At the DFT (PBEsol) level, a neutral vacant tellurium site in RbTe (Pbam) (periodic cell with 32 atoms) shows a largest displacement magnitude among host-lattice atoms of 0.322 Å.

At the DFT-LDA level, the (11-20) surface of VS (P-6m2) (10.9 Å film) shows a density of states within about 0.2 eV of the Fermi energy of 0.752 states/eV per atom, a spin polarisation near the Fermi level of 11.36 % and a largest local magnetic moment (spin contribution) of 1.828 μ_B.

According to optPBE-vdW, a neutral vacant platinum site (site 2 of 4) in Pt9Zn2In (P4/mmm) (24-atom cell, μ_i = μ_i(pure element)) (remark: doubtful: it includes the strain energy of another functional's geometry) has a formation energy of 0.86 eV.

At the MACE-MPA-0 (machine-learned potential) level, CoCu3 (P-6m2) shows a stiffness matrix element C44 of 41.47 GPa, a Voigt-Reuss-Hill Poisson ratio ν_VRH of 0.344, a longitudinal acoustic velocity (polycrystalline average) of 4.876 km/s, a transverse wave speed c_T in a polycrystalline solid of 2.374 km/s and a Debye temperature from elastic constants of 349.8 K.

At the HSE06 hybrid DFT level, Cs2PbSn2Te4 (C2/m) shows a cell length a of 18.98 Å, a b-axis lattice constant of 4.488 Å, a c lattice constant of 9.696 Å, a ρ_calc of 5.518 g/cm^3, a mean nearest-neighbour (NN) spacing of 3.132 Å and an angle between the a and c axes of the conventional cell of 117.2 °.

According to HISS, the (110) surface of TaMn2Si (Fm-3m) (8.2 Å film) (remark: doubtful: it includes the strain energy of another functional's geometry) has a surface energy γ of 0.95 J/m2.

According to r2SCAN meta-GGA, the (100) surface of HfRuPdGa (I-4m2) (8.4 Å film) has an electron work function of 4.16 eV.

At the r2SCAN meta-GGA level, P substituting for O (4-fold site) in Ba2BiTaO6 (C2/m) (1 in 18) shows a net spin magnetic moment per cell of 1 μ_B and a largest local magnetic moment (spin contribution) of 0.549 μ_B.

According to DFT (PBEsol), a (100) slab of FePtNi (slab thickness of about 8 Å, indexed in the ordered cell, Fe atoms nearest the surface replaced with Co) has a net magnetization of 1.15 μB per atom.

At the r2SCAN meta-GGA level, Nb3In (Pm-3n) shows a density of states within about 0.4 eV of the Fermi energy of 1.265 states/eV per atom.

According to HSE06 hybrid DFT, substitutional magnesium on the aluminum site in zinc aluminum selenide (ZnAl2Se4) (I-42m) (1-in-10 replacement) (remark: doubtful: it includes the strain energy of another functional's geometry) has a substitution energy E_sub of 1.19 eV.

At the r2SCAN meta-GGA level, ZrPdAg (P6_3/mmc) shows a formation enthalpy of -0.43 eV per atom.